First-principles data

r²SCAN ΔSCF gives an O atom (of a hydroxyl; neighbours In at 2.19 Å (which has 5 O), In at 2.27 Å (6 O), In at 2.29 Å (6 O); H at 0.987 Å; 0.99 Å from the defect) at interstitial H (charge +1; as a hydroxyl; nearest metals In at 2.6 Å, In at 2.7 Å, In at 2.8 Å, Zn at 3.0 Å and In at 3.1 Å) in In-Zn-O in the amorphous phase (In:Zn at. ratio 1:1) (remark: a learned potential made the glass; without the cell's charged background, about 0.2 eV higher per unit of positive charge) an O 1s binding energy relative to the average for oxygen in the defect-free film of 1.50 eV.